Simulation summary

With r2SCAN, we obtain for CsGaO2 (Fd-3m) a volume of 18.6 A^3/atom.
Calculations on Lu₂CdIn₄Sn (I4/mmm) with r2SCAN+rVV10 yield a solar absorptance α_s (flat surface) of 27 %, a plasmonic figure of merit −ε′/ε″ at 633 nm of 0.67, a spectral reflectance at 633 nm of 73 %, a luminous transmittance in daylight (10 nm film) of 17 %, a polarization-dependent reflectance difference (633 nm) of 0 points and an average interband ε_2 from 800 to 2500 nm of 50.3.
With HSE06, we obtain for CsCuMgSe2 (I-4m2) a calculated bandgap energy of 2.62 eV.
Calculations on L12 TiIr₃ (Pm3̄m) with PBEsol yield a resistivity of a square wire of width 8 nm at 300 K of 22.7 uOhm cm.